DFT results

* Pt6PdSn [P4/mmm], Ga substituting for Sn, 1 in 4: r²SCAN cell length a 3.970 angstrom, c-axis lattice parameter 7.887 angstrom, ⟨d⟩ from the doped site to its 12 NNs 2.769 angstrom, ΔV_atom/V_atom -1.045 %
* HfZn3Ga3 [R-3m, no. 166]: r²SCAN cell length a 5.503 angstrom, c-axis lattice parameter 14.18 angstrom, crystal density 7.821 g/cm3, average nearest-neighbour interatomic distance 2.751 angstrom, avg. distance from Ga to its 10 NNs 2.790 angstrom
* SrRu2O6 [P-31m, no. 162], P on the O site, 1 of 18 replaced: r²SCAN cell length a 5.314 angstrom, c-axis lattice parameter 5.126 angstrom, ⟨d⟩ from the doped site to its 2 NNs 1.928 angstrom, ΔV_atom/V_atom 1.367 %
* tetragonal scheelite BiVO4 [I41/a], Cr substituting for V, 1 in 4: r²SCAN cell length a 5.115 angstrom, c-axis lattice parameter 11.64 angstrom, ⟨d⟩ from the doped site to its 4 NNs 1.707 angstrom, ΔV_atom/V_atom -0.091 %
* RhNiCu2Al4 [C2, no. 5]: r²SCAN cell length a 5.889 angstrom, b lattice parameter 11.69 angstrom, c-axis lattice parameter 2.954 angstrom
* Sn3Ge5SeTe7 [P1]: r²SCAN cell length a 4.261 angstrom, b lattice parameter 7.896 angstrom, c-axis lattice parameter 14.18 angstrom
* TaMoN [P4/nmm, no. 129], Mg on the Mo site, 1 of 8 replaced: r²SCAN cell length a 3.078 angstrom, c-axis lattice parameter 7.830 angstrom, average distance from the dopant atom to the nearest neighboring atom 2.193 angstrom, ΔV_atom/V_atom 0.267 %
* 1T-VS2 [P-3m1, no. 164], Ta on the vanadium site, 1 of 9 replaced: r2SCAN+D3(BJ) cell length a 3.285 angstrom, c-axis lattice parameter 5.708 angstrom, ⟨d⟩ from the doped site to its 6 NNs 2.419 angstrom, ΔV_atom/V_atom 2.537 %
* Ti3Nb2C4 [C2/m, no. 12], N on the C site (next to 1 Nb and 5 Ti), 1 of 12 replaced: r²SCAN cell length a 10.21 angstrom, b lattice parameter 3.099 angstrom, c-axis lattice parameter 7.545 angstrom, ⟨d⟩ from the doped site to its 6 NNs 2.160 angstrom, ΔV_atom/V_atom -0.673 %
* MgCd5Te6 [P-4m2], I substituting for Te (site 1 of 3), 1 in 12: r²SCAN cell length a 4.670 angstrom, c-axis lattice parameter 19.76 angstrom, ⟨d⟩ from the doped site to its 4 NNs 3.075 angstrom, ΔV_atom/V_atom 2.584 %
* BaPbHf2O6 [Amm2, no. 38], Sb on the Pb site, 1 of 4 replaced: HSE06 cell length a 8.319 angstrom, b lattice parameter 5.868 angstrom, c-axis lattice parameter 5.935 angstrom, average distance from the dopant atom to the nearest neighboring atom 2.025 angstrom, ΔV_atom/V_atom 0.144 %
* Cd2Zn4S5Se [Pm, no. 6], In on the Cd site (next to 4 S), 1 of 4 replaced: r²SCAN cell length a 6.967 angstrom, b lattice parameter 3.943 angstrom, c-axis lattice parameter 9.690 angstrom, ⟨d⟩ from the doped site to its 4 NNs 2.602 angstrom, ΔV_atom/V_atom 1.432 %
* Ir3Si2 [P-3m1, no. 164], Mn on the Ir site (11-fold site), 1 of 18 replaced: r²SCAN cell length a 3.983 angstrom, c-axis lattice parameter 5.135 angstrom, ⟨d⟩ from the doped site to its 11 NNs 2.686 angstrom, ΔV_atom/V_atom 0.062 %
* VMo2CrN4 [P-6m2, no. 187], Ti on the Mo site, 1 of 8 replaced: r²SCAN cell length a 2.768 angstrom, c-axis lattice parameter 10.92 angstrom, ⟨d⟩ from the doped site to its 6 NNs 2.157 angstrom, ΔV_atom/V_atom -0.264 %
* ScInF4 [P-1, no. 2], Ti on the Sc site, 1 of 6 replaced: HSE06 cell length a 5.309 angstrom, b lattice parameter 5.807 angstrom, c-axis lattice parameter 7.326 angstrom, ⟨d⟩ from the doped site to its 6 NNs 1.987 angstrom, ΔV_atom/V_atom -0.845 %
* Ba2Ag5BiS6 [C2/m, no. 12], P on the S site (next to 1 Ag, 3 Ba and 2 Bi), 1 of 18 replaced: r²SCAN cell length a 13.94 angstrom, b lattice parameter 4.249 angstrom, c-axis lattice parameter 11.30 angstrom, ⟨d⟩ from the doped site to its 6 NNs 2.978 angstrom, ΔV_atom/V_atom 0.488 %